{"formula": "Ta0.79Cu0.15Ti0.06 metallic glass", "xc": "r2SCAN meta-GGA", "remark": "a learned potential made the glass; some cells are partly ordered; this method failed its lab check", "overall thermal conductivity λ at 300 K [W/m-K]": 5.50, "k_e (T = 300 K) [W/m-K]": 4.99, "phononic thermal conductivity k_ph at 300 K [W/m-K]": 0.51}
{"formula": "Ni0.63Ir0.28P0.09 metallic glass", "xc": "r2SCAN meta-GGA", "remark": "a learned potential made the glass; some cells are partly ordered; this method failed its lab check", "overall thermal conductivity λ at 300 K [W/m-K]": 8.05, "k_e (T = 300 K) [W/m-K]": 7.41, "phononic thermal conductivity k_ph at 300 K [W/m-K]": 0.64}
{"formula": "Zr0.51La0.2Ta0.19Cu0.1 metallic glass", "xc": "r2SCAN meta-GGA", "remark": "a learned potential made the glass; the alloy has partly unmixed; this method failed its lab check", "overall thermal conductivity λ at 300 K [W/m-K]": 5.48, "k_e (T = 300 K) [W/m-K]": 5.08, "phononic thermal conductivity k_ph at 300 K [W/m-K]": 0.40}
{"formula": "Ni0.66Si0.08B0.15P0.11 metallic glass", "xc": "r2SCAN meta-GGA", "remark": "a learned potential made the glass; this method failed its lab check", "overall thermal conductivity λ at 300 K [W/m-K]": 5.51, "k_e (T = 300 K) [W/m-K]": 4.72, "phononic thermal conductivity k_ph at 300 K [W/m-K]": 0.80}
{"formula": "W0.64B0.36 metallic glass", "xc": "r2SCAN meta-GGA", "remark": "a learned potential made the glass; this method failed its lab check", "overall thermal conductivity λ at 300 K [W/m-K]": 4.94, "k_e (T = 300 K) [W/m-K]": 4.42, "phononic thermal conductivity k_ph at 300 K [W/m-K]": 0.52}
{"formula": "W0.79Si0.21 metallic glass", "xc": "r2SCAN meta-GGA", "remark": "a learned potential made the glass; some cells are partly ordered; this method failed its lab check", "overall thermal conductivity λ at 300 K [W/m-K]": 5.04, "k_e (T = 300 K) [W/m-K]": 4.50, "phononic thermal conductivity k_ph at 300 K [W/m-K]": 0.54}
{"formula": "amorphous Cu44Zr29Ni16B11", "xc": "r2SCAN meta-GGA", "remark": "a learned potential made the glass; this method failed its lab check", "overall thermal conductivity λ at 300 K [W/m-K]": 4.78, "k_e (T = 300 K) [W/m-K]": 4.08, "phononic thermal conductivity k_ph at 300 K [W/m-K]": 0.70}
{"formula": "W0.59Cu0.29Al0.12 metallic glass", "xc": "r2SCAN meta-GGA", "remark": "a learned potential made the glass; some cells are partly ordered; this method failed its lab check", "overall thermal conductivity λ at 300 K [W/m-K]": 4.92, "k_e (T = 300 K) [W/m-K]": 4.39, "phononic thermal conductivity k_ph at 300 K [W/m-K]": 0.54}
{"formula": "W0.68Zr0.32 metallic glass", "xc": "r2SCAN meta-GGA", "remark": "a learned potential made the glass; this method failed its lab check", "overall thermal conductivity λ at 300 K [W/m-K]": 5.37, "k_e (T = 300 K) [W/m-K]": 4.83, "phononic thermal conductivity k_ph at 300 K [W/m-K]": 0.54}